Simulation summary

| compound | space group | system | theory | r_min(Nb–As), charge state q = +2 [angstrom] | off-center displacement of Nb (charge state +2) [angstrom] | r_min(Nb–As), charge state q = +1 [angstrom] | off-center displacement of Nb (charge state +1) [angstrom] | r_min(Nb–As), charge state q = 0 [angstrom] | off-center displacement of Nb (charge state 0) [angstrom] |
|---|---|---|---|---|---|---|---|---|---|
| In3AlAs4 | P-43m | Nb on In's site, an ordered alloy | r2SCAN+rVV10 | 2.50 | 0.02 | 2.54 | 0.01 | 2.57 | 0.01 |